Task: estimate the LDA result for a L10 PdAu(110) slab (12.0 Å film).
Answer: calculated bandgap energy 0.0 eV